First-principles data

Formula & Case & Theory & Remark & +2/0 CTL referenced to the 4H-SiC VBM [eV] \\
\hline
an O vacancy near the interface of SiO2 on the polar faces of 4H-SiC & 2.6 Å into the amorphous SiO2 from interface 1, the Si face, (0001), of 4H-SiC against SiO2, at a site bonded to 2 Si & TASK & one site in one model; not converged with the cell's size; the same calculation in HSE06 missed its lab check & 0.22 \\